SrCaSeTe in R3m / DFT (PBEsol) / elastic Debye temperature θ_D 257.2 K